Computed values

r2SCAN meta-GGA run on SnGeO3 in R-3, temperature: 300, carriers: holes, doping: 19 finished: mobility of holes at 300 K by AMSET along the second-best axis = 72 cm²/(V s), share of polar phonons in the pure crystal's scattering of holes at 300 K = 89 %, rate at which polar phonons scatter holes in the pure crystal at 300 K = 34.8 per ps, mobility with 10¹⁹ holes per cm³ at 300 K by AMSET = 59 cm²/(V s), conductivity with 10¹⁹ holes per cm³ at 300 K by AMSET = 95 S/cm, peak power factor with holes at 300 K by AMSET along the best axis = 5.2 μW/(cm K²)